DFT results

1. m-HfO₂, S_{O}–In_{Hf} complex: PBE0 (remark: In_Hf–S_O(+5) can rearrange into a lower defect; In_Hf–S_O(+5) may not be converged; the host may rearrange around S_O(+6); S_O(+6) may not be converged; a level of In_Hf–S_O may be missing) binding energy E_b (In_{Hf}′ + S_{O}•••••• ⇌ (In_{Hf}-S_{O})•••••, positive if bound) 2.00 eV